Crystal	Symmetry	Theory	Remark	D(E) averaged from about 0.4 eV below to about 0.4 eV above EF [states/eV per atom]
Ca3Fe2O5I2	I4/mmm	r2SCAN meta-GGA	doubtful: two programs disagree under PBEsol	0.188